Simulation summary

Si on an outer site of N in free-standing monolayer MoSi2N4 / rev-vdW-DF2 / favoured charge state q for E_F in the middle of the gap: -1 e
amorphous Al2O3 film surface with an areal OH density of 7.2/nm², tricarbonyl(trimethylenemethane)ruthenium adsorbed on a full inhibitor layer of acetylacetone (enol) (bound by Hacac + OH* → C5H7O2* + H2O; 3.6 per nm²), simulation cell cross-section 1.11 nm² / transition-state theory on ωB97M-V//r2SCAN+rVV10 (remark: not checked against measurements; one patch of a glass that a learned potential made; the slab has a lower form; with estimated vibrations) / common logarithm of k_des in s⁻¹ for the molecularly adsorbed species leaving intact at 150 °C: 11.1 / common logarithm of k_des in s⁻¹ for the molecularly adsorbed species leaving intact at 250 °C: 12.4
gas-phase dissociative electron attachment e⁻ + SnMe(CF3) → Sn(CF3) + CH3⁻ / CCSD(T)//ωB97X-D3(BJ) (remark: not checked against measurements) / E_th (thermochemical, 0 K): 2.37 eV
amorphous TiO2, reaction Ti-O + HF → Ti-F + H-O of one molecule with one Ti-O bond, at one 1.92 Å bond picked as typical, with the attacked Ti bonded to 6 O, and the leaving O to 3 Ti at angles of 97° and 155° to the bond / r2SCAN+rVV10 (remark: a learned potential made the glass; the molecule splits at another bond first; the attacked bond doesn't fully break) / reaction-energy zero-point correction ΔZPE (free gas and pristine glass as reference): 0.13 eV
am-InGaZnO4 with a surface OH concentration of 6.9 per nm², surface Ga atom (bonded to 3 O, and to Cl of the adsorbate; 1.1 Å below the adsorbate-free surface's top heavy atom) beside reacted SiH2Cl2 (split into ClH2Si (on O) and Cl (on Ga)), θ = 0.86 nm⁻² / r2SCAN on r2SCAN+rVV10 geometries (remark: one small patch, and a learned potential made the glass; the surface is metastable, as it has a lower form; other products may be lower) / net Bader charge of the gallium atom in the ground state: 1.83 e / Ga Bader charge (core-hole state, incl. hole charge): 2.20 e
Hf_Ru defect 4.2 Å beneath the CsCl-type RuSi(110) surface with mixed Ru/Si termination / rev-vdW-DF2 / height h of Hf above the top atoms of the bare surface: -4.10 Å / off-site displacement of Hf: 0.14 Å / distance from the hafnium atom to its nearest silicon neighbor: 2.67 Å / distance from the hafnium atom to its nearest ruthenium neighbor: 2.77 Å / Bader charge of the hafnium atom: 1.33 e / largest atomic displacement in the host lattice: 0.23 Å
superlattice built from repeated rutile TiO2/GeO2 (100) bilayers, 1 and 1 cation planes in turn, stress-free, space group Cmmm, the ideal rutile cell's axes / PBEsol on r2SCAN+rVV10 geometries (remark: not checked against measurements) / average Born effective charge of Ti along the a axis: 4.86 e / mean Ti BEC along b: 4.86 e / site-averaged BEC of Ti along c: 7.57 e / average Born effective charge of Ge along the a axis: 5.14 e / mean Ge BEC along b: 5.14 e / site-averaged BEC of Ge along c: 4.45 e
amorphous In-Zn-O with In:Zn = 1:1, O atom (bonded to 2 In and 1 Zn; 1.67 Å from the defect) at interstitial H (charge -1; as a hydroxyl; nearest metals Zn at 2.5 Å, Zn at 2.5 Å, Zn at 2.6 Å, In at 2.6 Å and In at 2.6 Å) / r²SCAN (remark: not checked against measurements; a learned potential made the glass; metals trap two of the electrons, and in HSE06 such forms are almost never as stable as charge +1; without the cell's charged background, about 0.2 eV higher per unit of positive charge; with the core hole its sign may differ) / initial-state O 1s core-level binding energy shift relative to the O average in the defect-free film: -0.56 eV / O 1s binding energy shift in the initial-state approximation, relative to the same atom without the defect: 0.22 eV
amorphous In-Ga-Zn-O (In:Ga:Zn = 3:1:2), O atom (bonded to 1 In and 3 Zn; 3.68 Å from the defect) at interstitial H (charge -1; as H on metal; nearest metals Zn at 1.7 Å, In at 1.9 Å, In at 2.8 Å, Zn at 3.0 Å and Zn at 3.2 Å) / LAK on r2SCAN geometries (remark: such values missed their lab check; a learned potential made the glass; usually not the lowest form at this charge; includes a lasting rearrangement of the glass; the sign means little, as η is near 1) / ¹⁷O NMR quadrupolar coupling parameter C_Q: 3.08 MHz
amorphous In-Ga-Zn-O (In:Ga:Zn = 2:1:2), In atom (bonded to 6 O; 2.78 Å from the defect) at interstitial H (charge +1; as a hydroxyl; nearest metals In at 2.5 Å, In at 2.7 Å, In at 2.8 Å, Zn at 2.8 Å and In at 2.9 Å) / r²SCAN (remark: not checked against measurements; a learned potential made the glass; includes a lasting rearrangement of the glass; without the cell's charged background, about 0.2 eV higher per unit of positive charge; with the core hole its sign may differ) / initial-state In 1s core-level binding energy shift relative to the In average in the defect-free film: 0.12 eV / In 1s binding energy shift in the initial-state approximation, relative to the same atom without the defect: 0.13 eV
amorphous In-Ga-Zn-O (In:Ga:Zn = 2:1:1), Ga atom (bonded to 4 O; 3.54 Å from the defect) at interstitial H (charge +1; as a hydroxyl; nearest metals In at 2.4 Å, In at 2.5 Å, Ga at 2.6 Å, In at 2.8 Å and In at 3.0 Å) / r²SCAN (remark: not checked against measurements; a learned potential made the glass; without the cell's charged background, about 0.2 eV higher per unit of positive charge; with the core hole its sign may differ) / initial-state Ga 1s core-level binding energy shift relative to the Ga average in the defect-free film: -0.20 eV / Ga 1s binding energy shift in the initial-state approximation, relative to the same atom without the defect: 0.01 eV
antiparallel HfS2 homobilayer with the stacking sequence AbC AcB, P_⊥ = 4 GPa, sites bottom → top, anions uppercase / optB86b-vdW (remark: not checked against measurements; sensitive to the choice of valence shells) / vertical distance between the nearest atomic planes of adjacent layers: 2.669 Å
Ba3Ir4Ge16 (I4/mmm, #139), r2SCAN-relaxed structure / LAK / average carrier speed at the Fermi level: 3.88 ×10⁵ m/s
the gas-phase dissociative ionization e⁻ + RuF(CO)2 → Ru(CO)2⁺ + F + 2 e⁻ / B2GP-PLYP-D3(BJ)//ωB97X-D3(BJ) (remark: not checked against measurements) / E_th (thermochemical, 0 K): 12.39 eV
breaking of the Ti-O bond in a cluster model of TiO2, Ti(OH)2F-OTi(OH)3, by aqueous H2O2 along a pathway that preserves the latter's O-O bond, 1 M etchant, 3 more waters treated explicitly, bond from the metal to the incoming group forms first / PBE0-D3(BJ)/SMD//B3LYP-D4 (remark: this method missed its lab check; includes the metal's uptake of water; the metal may hold too few waters; forms with a further bridge, which can be much lower, were left out) / fourth transition-state free energy with respect to infinitely separated reactants (hydrogen transfer, 25 °C): -12.9 kJ mol⁻¹ / Gibbs energy of the fourth intermediate relative to the separated reactants (with the bond whole and a new group other than water on the metal, 25 °C): -24.5 kJ/mol / ΔG(TS5, Ti-O breaking) at 25 °C relative to separated reactants: 0.6 kJ mol⁻¹ / Gibbs free energy of the product complex relative to the separated reactants at 25 °C: -17.0 kJ mol⁻¹
reaction Ru(cymene)* → Ru* + cymene* on Ru(10-15), cymene: p-cymene / harmonic transition-state theory on RPBE//rev-vdW-DF2 (remark: DFT didn't follow the whole path; an earlier saddle may be higher) / log10 of the forward rate coefficient in s⁻¹ at 200 °C: 0.3 / log10 of the forward rate coefficient in s⁻¹ at 300 °C: 2.7 / log10 of the forward rate coefficient in s⁻¹ at 400 °C: 4.3 / log10 k_b (s⁻¹ per site, unit coverages) at 300 °C: 3.3